Calculated properties

[SCAN] KRbMg₂Ag₂Te₄ (C222) (remark: doubtful): mh* (harmonic average over directions) = 0.792 m_e
[vdW-DF3-opt2] hafnium platinum selenide HfPt₂Se₆ (R3̄): average volume per atom = 22.9 A^3/atom
[rVV10] IO2F (Cc): average volume per atom = 15.9 A^3/atom
[r2SCAN] lithium aluminum carbide LiAlC (F4̄3m) (remark: doubtful: two programs disagree under PBEsol): heat of formation = -0.26 eV per atom